zinc-blende InP (space group F-43m), S on P's site next to a vacancy of P, charge +1, spin 1/2, about C1 symmetry, nucleus: In with 4 P at 2.55 to 2.56 Å, 4.23 Å from the atom with the most spin by HSE06 (remark: this charge is never the stable one; the isotropic part lacks core polarization) -> A(¹¹⁵In) principal value (smallest in magnitude) 108 MHz, intermediate-magnitude principal value of the ¹¹⁵In hyperfine tensor 110 MHz, largest-magnitude principal component of the indium-115 hyperfine interaction 130 MHz
InGaZnO4 (space group P2/m), W on In's site next to Zn on Ga's site, Ga and Zn ordered in rows, charge 0, spin 1, on the In site with 6 O at a mean 2.19 Å, about Cs symmetry, nucleus: In with 6 O at 2.14 to 2.21 Å, 3.32 Å from the atom with the most spin, mean of 2 alike by HSE06 (remark: sensitive to the k-mesh; the isotropic part lacks core polarization) -> A(¹¹⁵In) principal value (smallest in magnitude) 269 MHz, intermediate-magnitude principal value of the ¹¹⁵In hyperfine tensor 270 MHz, largest-magnitude principal component of the indium-115 hyperfine interaction 278 MHz
bixbyite In₂O₃, N–Zn defect pair (N_O–Zn_In), charge +2, spin 1, on the In site with 6 O at a mean 2.19 Å, about C1 symmetry, nucleus: In with 5 O at 2.10 to 2.17 Å, 2.64 Å from the atom with the most spin by HSE06 (remark: the isotropic part lacks core polarization) -> A(¹¹⁵In) principal value (smallest in magnitude) 1.50 MHz, intermediate-magnitude principal value of the ¹¹⁵In hyperfine tensor -13.3 MHz, largest-magnitude principal component of the indium-115 hyperfine interaction -14.3 MHz